| Crystal | Case | Functional | Remark | Result |
|---|---|---|---|---|
| otherwise H-passivated Si(001)-2×1 surface with rebonded SB steps | reaction SbH3(g) → SbH2* + H* (dissociative adsorption) at the two atoms of the upper terrace's last dimer (bare Si and bare Si), 4.73 nm² supercell | HSE06-D3(BJ)//r2SCAN+rVV10 with a CCSD(T) cluster correction | not checked against measurements | pre-reaction adsorption energy, negative when bound -0.23 eV; reaction energy with the separated reactants as the zero of energy, to the product -2.62 eV |
| dried amorphous SiO2, with strained, exposed Si and 1.4 free OH per nm² | reaction O-H* + InMe3 → O-InMe2* + CH4 (first ligand exchange), cell area 1.45 nm² | RPBE//r2SCAN+rVV10 | not checked against measurements; may bind too strongly, as part of the slab is held; one patch of a glass that a learned potential made | reactant E$_{ad}$ (negative for exothermic adsorption) 0.05 eV |